{"formula": "the reaction MoCp(CO)(NO)* → MoCp(CO)* + NO* on Mo(321)", "xc": "RPBE//rev-vdW-DF2", "remark": "the barrier may be far too high, as the path may not begin at the reactant's lowest pose", "activation energy from the adsorbed reactant [eV]": 0.47}
{"formula": "Sc-doped wurtzite GaN with Sc on 8.33% of cation sites", "case": "(0001) layer biaxially strained by -1%, one Ga44Sc4N48 quasirandom cell, no configurational averaging", "xc": "r2SCAN+rVV10", "mean Z* of Ga normal to the c axis [e]": 2.64, "mean Z*_∥(Ga), parallel to c [e]": 2.77, "mean Z* of Sc normal to the c axis [e]": 3.01, "mean Z*_∥(Sc), parallel to c [e]": 3.20, "mean Z* of N normal to the c axis [e]": -2.67, "mean Z*_∥(N), parallel to c [e]": -2.81}
{"formula": "gas-phase dissociative electron attachment e⁻ + GeMe3(NC4H8) → GeMe2(NC4H8)⁻ + CH3", "case": "ligand: pyrrolidino", "xc": "r2SCAN-D4//ωB97X-D3(BJ)", "remark": "not checked against measurements", "reaction threshold energy from thermochemistry at 0 K [eV]": 1.72}
{"formula": "product complex of the gas-phase reaction Hf(CH3O)(MeCp)2(CH3) + SiH(NH2)3 → HfH(CH3O)(MeCp)2 + Si(CH3)(NH2)3", "case": "singlet; second reactant: a molecular model of a hydride on nitride; surface modeled: silicon nitride", "xc": "ωB97X-D3(BJ)", "r(Hf–C) of the scissile bond [angstrom]": 4.48, "Mayer bond order of the Hf–C bond broken in the reaction": 0.00, "r(Si–H) of the scissile bond [angstrom]": 3.72, "Mayer bond order of the Si–H bond broken in the reaction": 0.00, "d(Hf–H) for the bond formed by the reaction [angstrom]": 1.85, "Mayer bond order of the new Hf–H bond made by the reaction": 0.94}